When the etch step (*Si)3Si• + COF2(g) → (*Si)3SiF + COF(g) (the dangling bond taking F from COF2) on H-terminated Si(111) (one H per surface Si atom) (supercell cross-section 1.15 nm²) is calculated with rev-vdW-DF2//r2SCAN+rVV10 (remark: not checked against measurements), the adsorption energy before reaction (negative if bound) is -0.19 eV, the reaction energy (from the separated reactants to the separated products) is -0.48 eV, the reaction energy (from the separated reactants to the adsorbed products, before desorption) is -0.65 eV and the desorption energy of the gaseous product is 0.17 eV. We ran RPBE//r2SCAN+rVV10 on the etch step (*O)SiF3 + FNO(g) → *ONO + SiF4(g) (FNO breaking the last Si-O back bond; once the site has reacted with 1 HF) on a-SiO$_2$ with a surface fluorine concentration of 4.1 at./nm² (reacting Si initially has nearest neighbors F at 1.56, 1.57 and 1.57 Å and O at 1.61 Å and loses its bond to the one at 1.61 Å, 1.45 nm² cell) (remark: not checked against measurements; one patch of a glass that a learned potential made; one site of one small amorphous model; the surface is metastable, as it has a lower form) and found that its adsorption energy before reaction (negative if bound) is 0.02 eV, its reaction energy (from the separated reactants to the separated products) is -0.27 eV, its reaction energy (from the separated reactants to the separated products, at the best site found) is -0.42 eV, its reaction energy (from the separated reactants to the adsorbed products, before desorption) is 0.02 eV and its desorption energy of the gaseous product is -0.29 eV. We ran RPBE//r2SCAN+rVV10 on the reaction SiH4(g) + H* → SiH3* + H2(g) (exchange with a surface group; the molecule's H atom bonds to the surface group's H atom, and the rest of the molecule stays on the surface) at a surface P atom on H:InP(001)-2×2 (dimers with one H each, 1.39 nm² simulation cell) (remark: not checked against measurements) and found that its adsorption energy before reaction (negative if bound) is 0.20 eV, its reaction energy (from the separated reactants to the separated products) is 0.46 eV, its reaction energy (from the separated reactants to the adsorbed products, before desorption) is 0.45 eV and its desorption energy of the gaseous product is 0.01 eV. We ran rev-vdW-DF2//r2SCAN+rVV10 on the reaction S-H* + HfCl4 → S-HfCl3* + HCl (first ligand exchange) on 2×1-reconstructed Ge(100) with SH and H sharing each dimer and no alternation of the SH side along the row (periodic surface cell, 1.28 nm²) (remark: not checked against measurements) and found that its adsorption energy before reaction (negative if bound) is -0.76 eV, its reaction energy (from the separated reactants to the separated products) is 0.18 eV, its reaction energy (from the separated reactants to the separated products, at the best site found) is 0.15 eV, its reaction energy (from the separated reactants to the adsorbed products, before desorption) is -0.01 eV and its desorption energy of the gaseous product is 0.19 eV. We ran ωB97M-V//r2SCAN+rVV10 on the reaction SnCl4(g) + H* → SnCl3* + HCl(g) (exchange with a surface group; the two bonds swap partners) at a surface Ge atom next to Ge on Si(001) surface with a 2×1 surface unit cell and H termination (periodic surface cell, 2.36 nm²) (remark: not checked against measurements) and found that its adsorption energy before reaction (negative if bound) is -0.47 eV. When the reaction C2H2(g) → C2H2* (addition to dangling bonds; one C atom bonds to each site) at two neighbouring atoms of a step's edge (bare C and bare C) on otherwise hydrogen-covered (0001) face of 4H-SiC with bilayer steps (periodic surface cell, 2.62 nm²) is calculated with r2SCAN+rVV10 (remark: not checked against measurements), the adsorption energy before reaction (negative if bound) is -0.20 eV and the reaction energy (from the separated reactants to the product) is -3.97 eV.